First-principles data

According to HSE06, V_{S} in Au2SrS2 in I4_1/amd (remark: further charges may be stable) has a trap level Et − Ev (+2/0) of 0.21 eV, a trap depth Ec − Et (+2/0) of 2.22 eV, a trap level Et − Ev (0/-2) of 2.19 eV and a trap depth Ec − Et (0/-2) of 0.24 eV.
At the DD-RSH-CAM level, V_{P} in GaCdPS in R3m (remark: further charges may be stable) shows a trap level Et − Ev (-1/-2) of 2.23 eV and a trap depth Ec − Et (-1/-2) of 0.14 eV.
According to HSE06, Ga_{Ge} in Ge2SeS in P2_1/m (Wyckoff position 2e at (0.36, 0.25, 0.88)) has a trap level Et − Ev (+1/0) of 0.43 eV, a trap depth Ec − Et (+1/0) of 1.11 eV, a trap level Et − Ev (0/-1) of 0.51 eV and a trap depth Ec − Et (0/-1) of 1.03 eV.
At the r2SCAN with HSE06 band edges level, V_{Ba} in barium carbonate in Pmmn shows a trap level Et − Ev (-1/-2) of 1.70 eV and a trap depth Ec − Et (-1/-2) of 4.77 eV.
At the HSE06 level, S_{i} in HgMg2S3 in Fdd2 shows a trap level Et − Ev (+2/0) of 0.85 eV and a trap depth Ec − Et (+2/0) of 1.89 eV.
At the DD-RSH-CAM level, Cl on O's site in GaGeO3 in P-31m (remark: further charges may be stable) shows a trap level Et − Ev (+1/-1) of 4.64 eV and a trap depth Ec − Et (+1/-1) of 0.82 eV.
At the r2SCAN+rVV10 with HSE06 band edges level, V_{As} in BaLiAs in P-6m2 (remark: further charges may be stable) shows a trap level Et − Ev (+2/+1) of 0.70 eV, a trap depth Ec − Et (+2/+1) of 0.52 eV, a trap level Et − Ev (+1/0) of 1.22 eV and a trap depth Ec − Et (+1/0) of 0.01 eV.
At the r2SCAN with HSE06 band edges level, Mg_{i} in calcium magnesium nitride in P-3m1 (remark: further charges may be stable) shows a trap level Et − Ev (+2/+1) of 3.19 eV, a trap depth Ec − Et (+2/+1) of 0.06 eV, a trap level Et − Ev (+1/0) of 3.24 eV and a trap depth Ec − Et (+1/0) of 0.02 eV.